Task: estimate the DFT (PBEsol) result for a neutral vacancy on the Ga sublattice (V_Ga) (site 2 of 2) in InGa3Al2N6 [P2] (pure-element reservoirs, 24-atom supercell) (remark: doubtful: it relaxed to a cell whose proportions differ from the given one's by over 8%).
Answer: energy of formation 7.4 eV

Q: What does DFT (r2SCAN) give for a neutral vacancy on the Ga sublattice (V_Ga) in CdGa2SiO6 [P-3m1] (pure-element reservoirs, 40-atom supercell)?
A: The energy of formation is 8.6 eV.

Task: estimate the DFT (r2SCAN) result for neutral Se on the Au site (Se_Au) (2-fold site) in ScAuOSe [P2_1] (pure-element reservoirs, 32-atom supercell) (remark: doubtful: it includes the strain energy of another functional's geometry).
Answer: energy of formation 0.7 eV

Q: What does vdW-DF give for a neutral vacancy on the Ta sublattice (V_Ta) (site 1 of 2) in Ti3Ta2Nb2Ru7 [Pm] (pure-element reservoirs, 28-atom supercell) (remark: doubtful: it includes the strain energy of another functional's geometry)?
A: The energy of formation is 1.3 eV.

Q: What does DFT (r2SCAN) give for a neutral vacancy on the Rh sublattice (V_Rh) (next to 7 Al and 1 Ti) in TiRh6Al5 [Cmmm] (pure-element reservoirs, 36-atom supercell)?
A: The energy of formation is 1.9 eV.

Task: estimate the DFT (PBEsol) result for a neutral vacancy on the Hf sublattice (V_Hf) (next to 3 Se and 3 Te) in a sheet of Hf2PtSe3Te3 (pure-element reservoirs, 27-atom supercell).
Answer: energy of formation 4.9 eV

Q: What does DFT (PBEsol) give for a neutral vacancy on the Bi sublattice (V_Bi) in BaCuBiTe3 [P-1] (pure-element reservoirs, 36-atom supercell)?
A: The energy of formation is 1.9 eV.

Task: estimate the MACE-MPA-0 (machine-learned potential) result for a neutral N interstitial in V2AlN [R-3m] (28-atom cell, from the pure elements).
Answer: energy of formation -1.8 eV